Formula; System; Method; Pairing energy for Fermi level in the middle of the gap (positive if bound) [eV]; Pairing energy for Fermi level at the conduction band minimum (positive if bound) [eV]; Pairing energy for neutral defects (positive if bound) [eV]
ferroelectric orthorhombic hafnium oxide; scandium–silicon complex (Sc_Hf–Si_Hf); HSE06; 0.16; -0.10; 0.64